adsorbate-free Cu(111), N atom (in C2H6N; bonded to 2 C, and to 2 Cu of the surface) of the adsorbed product of the step Ti(NMe2)4 → Ti(NMe2)3* + NMe2*, at a coverage of 1.14/nm² | r2SCAN+rVV10 (remark: the product may have lower forms) | bond length N-C 1.46 Å | shortest bond length N-Cu (to the surface) 2.01 Å | longest bond length N-Cu (to the surface) 2.02 Å | height above the adsorbate-free surface's top heavy atom 1.7 Å
clean α-Al2O3(0001) surface, N atom (bonded to 2 C and Zr) of intact adsorbed Zr(NMe2)4, at a coverage of 0.73/nm² | r2SCAN+rVV10 | bond length N-C 1.45 Å | bond length N-Zr 2.11 Å | height above the adsorbate-free surface's top heavy atom 3.9 Å
4H-SiC [P63mc], interstitial N, 4H polytype, charge -1, C1 symmetry | PBEsol at r2SCAN's lattice | bond length N-C (at the defect) 1.427 Å
adsorbate-free CoSi2(111) cut to expose an intact Si-Co-Si sandwich layer, N atom (bonded to 2 C and Si, and to Si of the surface; one of 2 alike) of intact adsorbed SiH2(NMe2)2, at a coverage of 0.91/nm² | r2SCAN+rVV10 (remark: partly dissociated, with a bond stretched by over 18%) | bond length N-C 1.47 Å | bond length N-Si 2.05 Å | bond length N-Si (to the surface) 1.85 Å | height above the adsorbate-free surface's top heavy atom 1.9 Å
(101)-oriented α-cristobalite SiO2 with a single-silanol surface concentration of 4.9 × 10¹⁴ cm⁻², N atom (in C4H13HfN2O; bonded to 2 C and Hf; one of 2 alike) of the adsorbed product of the step O-Hf(C5H5)(NMe2)2* + H2O → O-Hf(NMe2)2(OH)* + CpH (earlier: HfCp(NMe2)3 binds at O-H and loses NMe2 as HNMe2), at a coverage of 0.61/nm² | r2SCAN+rVV10 (remark: the product may have lower forms) | bond length N-C 1.45 Å | bond length N-Hf 2.01 Å | height above the adsorbate-free surface's top heavy atom 2.5 Å
adsorbate-free Ru(0001), N atom (in C2H6N; bonded to 2 C, and to 2 Ru of the surface) of reacted Sn(NMe2)4 (split into C6H18N3Sn (on Ru) and C2H6N (on Ru)), at a coverage of 0.99/nm² | r2SCAN+rVV10 (remark: other products may be lower) | bond length N-C 1.46 Å | shortest bond length N-Ru (to the surface) 2.11 Å | longest bond length N-Ru (to the surface) 2.21 Å | height above the adsorbate-free surface's top heavy atom 1.8 Å